DFT results

An F atom (bonded to Xe, and to Hf of the surface) of intact adsorbed XeF2 on OH-terminated amorphous HfO2 (6.7 OH nm⁻²) (coverage 0.84 per nm²) was studied in HSE06 ΔSCF on r2SCAN+rVV10 geometries (remark: its lab check passed, but had no case like this; one small patch, and a learned potential made the glass; at best metastable, as a reacted form is lower; less sure, as electrons probably drifted into a level that the hole pulls down), where its F 1s binding energy (referenced to the vacuum level of the adsorbate-free surface, calibrated to one measured line) equals 690.26 eV.
Within transition-state theory on RPBE//r2SCAN+rVV10, the etch step (*O)3SiF + HF(g) + H2O(g) → (*O)2SiF2 + *OH + H2O(g) (HF breaking the Si-O back bond, with H2O as the proton's relay) on α-quartz SiO2(10-10) with 7.6 vicinal silanols per nm² (1.31 nm² cell) (remark: r2SCAN+rVV10 missed its lab check on barriers; a higher saddle may lie on the way; a lower path may exist; the reference surface relaxed to a lower form) is found to have a log10 of the rate coefficient in s⁻¹ for crossing the activation barrier from the adsorbed state, 25 °C of -29.1, a log10 of the rate coefficient in s⁻¹ for crossing the activation barrier from the adsorbed state, 250 °C of -11.8 and a log10 of the rate coefficient in s⁻¹ for crossing the activation barrier from the adsorbed state, 600 °C of -2.7.
Within hybrid DFT (HSE06), a divacancy (V2) (VSi–VSi) in Si-I (net spin 0 μB at charge 0 and 1 μB at charge -1) (remark: may be a broken-symmetry spin state; the spin is unsure; such values missed their lab check) is found to have an emission FWHM at 0 K for electron capture in charge state 0 of 0.09 eV and a free-to-bound emission linewidth at 0 K (hole capture in charge state -1) of 0.12 eV.
The reaction Ru(tmm)(CO)3 → Ru(tmm)(CO)2* + CO (Ru(tmm)(CO)3 = tricarbonyl(trimethylenemethane)ruthenium) on amorphous Al2O3 surface with an OH density of 7.2 nm⁻² (1.11 nm² cell) was studied in r2SCAN+rVV10 (remark: this method missed its lab check on barriers; a lower path may exist; one patch of a glass that a learned potential made; the slab has a lower form), where its activation energy E_a referenced to the adsorbed state equals 1.57 eV and its transition-state energy relative to the separated reactants equals 0.79 eV.
Within DFT (r2SCAN), a Ga atom (with a share of the trapped electrons; neighbours O at 1.88, 1.90, 1.98 and 2.01 Å; nearest metal In at 2.62 Å; 4.37 Å from the defect) at interstitial H (charge -1; as a hydroxyl; nearest metals Ga at 2.2 Å, In at 2.5 Å, Zn at 2.6 Å, Ga at 2.7 Å and Ga at 2.8 Å) in a-InGaZnO4 (cooling rate 3 K/ps) (remark: such values missed their lab check; a learned potential made the glass; it may ionize in a larger cell; metals trap two of the electrons, and in HSE06 such forms are almost never as stable as charge +1; includes a lasting rearrangement of the glass; the sign means little, as η is near 1) is found to have a NQCC C_Q for Ga-71 of 7.3 MHz and a quadrupolar asymmetry of 0.93.
Within harmonic transition-state theory on r2SCAN+rVV10//rev-vdW-DF2, the reaction MoBr2* + H* → MoBr* + HBr* on Si-terminated tetragonal MoSi2(112) (remark: the same calculation in rev-vdW-DF2 missed its lab check on barriers) is found to have a log10 k_fwd (s⁻¹ per site, unit coverages) at 200 °C of -9.3, a log10 k_fwd (s⁻¹ per site, unit coverages) at 300 °C of -5.4, a log10 k_fwd (s⁻¹ per site, unit coverages) at 400 °C of -2.6 and a log10 of the reverse rate coefficient in s⁻¹ per surface site at 300 °C, for unit coverages of the reacting species of 10.8.
gaseous MoCl5(AsH3) (name: (arsine)pentachloromolybdenum) was studied in ωB97X-D3(BJ), where its largest angle subtended at Mo by two Cl atoms equals 158 °.
Within r2SCAN+rVV10, a Cl atom (bonded to 3 Cu of the surface) of reacted Al2Cl6 (split into Al2Cl5 (on Cu) and Cl (on Cu)) on pristine copper (111) substrate (coverage 1.14 per nm²) (remark: other products may be lower) is found to have a minimum Cl–Cu bond distance to the substrate of 2.35 Å, a maximum Cl–Cu bond distance to the substrate of 2.39 Å and a vertical offset Δz from the highest non-H atom of the pre-adsorption surface of 1.9 Å.
Within r2SCAN on HSE06 geometries, C on O's site in monoclinic ZrO2 (P21/c) (charge +3, spin 1/2, on the O site with 3 Zr at a mean 2.09 Å, about C1 symmetry, nucleus: O with 1 C at 1.39 Å and 3 Zr at 2.21 to 2.65 Å, 1.39 Å from the atom with the most spin) is found to have a ¹⁷O NQCC of -7.74 MHz and a Voronoi spin population of the atom of 0.092 electrons.
bixbyite-type In2O3(111) prefluorinated with 3.4 F/nm² in bridge sites, after uptake of 0.6 HF/nm² (1.78 nm² cell) was studied in r2SCAN+rVV10 (remark: from a provisional projection), where its avg. ICOHP (In–O back bonds, intact), before modification, surface In binding 1 added F equals -3.72 eV and its ICOHP_avg,after of retained In–O back bonds for surface In coordinated by 1 added F equals -3.36 eV.
Within r2SCAN on r2SCAN+rVV10 geometries, one NO molecule in organosilica glass (SiCOH) with Si:CH3 = 3:1 (model composition Si30C10O55H30) (at one cell's bottleneck, in a ring of 12 Si and 12 O atoms, centred 1.24 Å from the nearest atom of the undisturbed glass, closest contact O to H 2.21 Å) (remark: not checked against measurements; the glass is a bond-switching model; the search can miss sites where the gas takes an electron or reacts; the top is approximate, as no saddle converged) is found to have an energy barrier for permeation from the gas phase to the highest saddle point on the most favourable path through the glass of 0.59 eV and a diffusion barrier (highest point on the lowest-barrier path through the glass, relative to the lowest-energy site) of 0.69 eV.
Within r2SCAN ΔSCF on r2SCAN+rVV10 geometries, a B atom (in BCl2; bonded to 2 Cl, and to N of the surface) of the adsorbed product of the step N-H* + BCl3 → N-BCl2* + HCl on β-Si3N4(0001) (6.0 NH2/nm², 6.0 NH/nm²) (coverage 0.67 per nm²) (remark: not checked against measurements; the product may have lower forms) is found to have an initial-state part of BE(B 1s) − BE(1s of B bonded to 3 Cl in BCl3 gas) of -2.46 eV.
Within HSE06 on r2SCAN+rVV10 geometries, non-polar orthorhombic (Pbcn) HfO2 with Zr on 25% of the cation sites, with the dopants filling adjacent cation planes in turn, normal to the polar phase's c axis (stress-free, Hf24Zr8O64 cell) (remark: not checked against measurements) is found to have an energy relative to the polar orthorhombic Pca2_1 phase of 7.3 meV per formula unit.
Within r2SCAN + Kubo-Greenwood on PBEsol geometries, random vacancies on the Rh sublattice of cubic AlRh (Pm-3m, cubic) (6.1 per 100 lattice sites, or 12% of the Rh sites, atoms at rest, averaged over directions) (remark: not checked against measurements; over 15% unsure, as the sampled cells differ) is found to have a ρ_0 of 65.1 μΩ-cm and a specific residual resistivity of the defects ρ_0/c of 11 μΩ cm per % of sites.
CH3Cl(ads) → CH3(ads) + Cl(ads) on NiAl(110) with mixed Al/Ni termination was studied in harmonic transition-state theory on RPBE//rev-vdW-DF2, where its log10 of the reverse rate coefficient in s⁻¹ per surface site at 300 °C, for unit coverages of the reacting species equals 3.5 and its base-10 logarithm of the reactive sticking coefficient at 300 °C equals -9.9.
Within RPBE, grain-boundary Nb in bcc Mo, S3 (112)[1-10] symmetric tilt boundary (one solute atom per 0.73 nm²) (remark: only its sign in r2SCAN was checked against measurements) is found to have a free-surface minus interface segregation energy per solute atom (Rice-Wang, negative = embrittling), with the most stable site on either fracture surface of -0.11 eV.
wurtzite ZnO with Sr on 16.7% of the cation sites (stress-free, one quasi-random Zn40Sr8O48 cell, single domain) was studied in hybrid DFT (HSE06) (remark: the same calculation in r2SCAN+rVV10 missed its lab check), where its piezoelectric strain coefficient d33 equals 15.9 pm/V, its piezoelectric strain coefficient d31 equals -7.5 pm/V, its piezoelectric strain coefficient d15 equals -12.1 pm/V and its effective piezoelectric coefficient d33,f of a clamped film along c equals 7.46 pm/V.
the Ru(CH2CHCHCH2)(CO)2···HCl precursor complex on the gas-phase oxidative-addition pathway to RuH(CH2CHCHCH2)Cl(CO)2 (singlet) was studied in PBE0-D3(BJ)//ωB97X-D3(BJ) (remark: not checked against measurements), where its enthalpy at 298 K with respect to the infinitely separated reactants equals -40.1 kJ/mol.
fcc Ba (r2SCAN structure) was studied in PBEsol + Boltzmann transport with a constant mean free path (remark: not checked against measurements; the lattice has imaginary phonons at 295 K in one or more functionals), where its transverse orbital magnetoresistance ratio averaged over three axes for field times mean free path of 100 T nm equals 2.0 %, its transverse orbital magnetoresistance ratio averaged over three axes for field times mean free path of 1000 T nm equals 90 %, its orbital Δρ_∥/ρ_0 averaged over three axes at Bℓ = 100 T·nm equals 1.5 % and its orbital Δρ_∥/ρ_0 averaged over three axes at Bℓ = 1000 T·nm equals 40 %.
Within RPBE//r2SCAN+rVV10, the reaction Hf* + 4 F* + PMe3(g) → HfF4(PMe3)(g) at the added Hf atom (originally bonded to 6 F) on HfF4(100) with a single HfF4 unit added (1.52 nm² cell) (remark: not checked against measurements) is found to have an overall ΔE per removed atom of -0.70 eV.
Within DFT (PBEsol), La2O3 (P-3m1) (A-type structure, in shear on (0001) along [-12-10], other stresses relaxed) (remark: the indices depend on the axes' setting, which may be turned 180° about c from the usual one) is found to have a true shear stress at a shear strain of 21% of 4.95 GPa and a true shear stress at a shear strain of 24.5% of 4.86 GPa.
P in place of one Ru atom 3.0 Å below the Ru(10-10) surface was studied in BEEF-vdW on rescaled rev-vdW-DF2 geometries (remark: the same calculation in rev-vdW-DF2 missed its lab check on pure metals), where its formation energy of substitutional P at the Ru site relative to PH3(g) − 3/2 H2(g) and Ru(s) equals 0.57 eV and its energy of segregation from the corresponding site 4.6 Å deep to this site (negative if favorable) equals 0.17 eV.
the gas-phase dissociative electron attachment e⁻ + VO(OMe)2 → V(OMe)2 + O⁻ was studied in ωB97M-V//ωB97X-D3(BJ) (remark: not checked against measurements; unsure, as CCSD(T) disagrees), where its thermochemical threshold at 0 K equals 4.26 eV.
the formation of RuH(O)3(OH) from RuO4 and H2 via gas-phase addition was studied in ωB97X-D3(BJ) (remark: a species has a lower, rearranged form), where its distance between the formerly bonded H atoms in the product equals 2.76 Å, its residual Mayer bond order of the cleaved H-H bond in the product equals 0.00, its d(Ru–H) of the new bond in the product equals 1.60 Å, its Mayer bond order between the newly bonded Ru and H atoms in the product equals 0.78, its d(H–O) of the new bond in the product equals 0.98 Å and its Mayer bond order between the newly bonded H and O atoms in the product equals 0.92.
the gas-phase reaction Cu(acac)(NCMe) → Cu(acac) + MeCN (NCMe: acetonitrile, acac: acetylacetonato) was studied in ωB97M(2)//PBE0-D3(BJ) (remark: this method missed its lab check), where its reaction enthalpy for bond cleavage at 298 K equals 124.9 kJ/mol.
Within optB86b-vdW, 3L-MoS2 with AbA/BaB/AbA stacking order (sites lettered from the bottom, anions in capitals) (remark: not checked against measurements) is found to have a site-averaged electrostatic potential difference φ_2 − φ_1 (layers indexed bottom to top) of 7.6 mV and a site-averaged electrostatic potential difference φ_3 − φ_2 (layers indexed bottom to top) of -7.6 mV.
P on Sb's site in AlSb (F-43m) (neutral, 1e20 defects/cm³) was studied in HSE06 (partly with r2SCAN force constants) + T-matrix and Boltzmann transport (remark: the same calculation in r2SCAN missed its lab check), where its average phonon-defect scattering rate at 0.5 THz equals 0.038 ns⁻¹, its average phonon-defect scattering rate at 1 THz equals 0.66 ns⁻¹, its average phonon-defect scattering rate at 1.5 THz equals 4.6 ns⁻¹, its average phonon-defect scattering rate at 2 THz equals 22 ns⁻¹ and its average phonon-defect scattering rate at 3 THz equals 81 ns⁻¹.
Within PBE0-D3(BJ)//ωB97X-D3(BJ), the gas-phase ion-pair formation e⁻ + AlH(nBu) → Al(nBu)⁺ + H⁻ + e⁻ (remark: not checked against measurements) is found to have a thermochemical threshold at 0 K of 8.50 eV.
Within harmonic transition-state theory on r2SCAN+rVV10//rev-vdW-DF2, Al(C2H5)3I(ads) → Al(C2H5)2I(ads) + C2H5(ads) on γ-TiAl(110) with Al termination (remark: the same calculation in rev-vdW-DF2 missed its lab check on barriers; the slab's lower magnetic state isn't used) is found to have a log10 of the forward rate constant in s⁻¹ at 200 °C of 6.2, a log10 of the forward rate constant in s⁻¹ at 300 °C of 7.3, a log10 of the forward rate constant in s⁻¹ at 400 °C of 8.1 and a log10 of the reverse rate coefficient in s⁻¹ per surface site at 300 °C, for unit coverages of the reacting species of 3.6.
Within r2SCAN+rVV10//rev-vdW-DF2, HCN adsorbed on the (010) surface of NiSi with mixed Ni/Si termination (lattice parameters b < a < c) (remark: the same calculation in rev-vdW-DF2 missed its lab check) is found to have a ΔE_ads (negative for stable adsorption) of -2.07 eV and a formation energy w.r.t. CH4(g) + NH3(g) + H2(g) of 1.52 eV.
Within harmonic transition-state theory on r2SCAN+rVV10//rev-vdW-DF2, the reaction Cu(P(CH3)3)(acac)* → Cu(CH3C(O)CHC(CH2)O)(P(CH3)3)* + H* on Al-terminated θ-CuAl2(001) (acac: acetylacetonate) (remark: the same calculation in rev-vdW-DF2 missed its lab check on barriers; a reactant or product has no intact minimum) is found to have a base-10 logarithm of the reactive sticking coefficient at 300 °C of 0.0.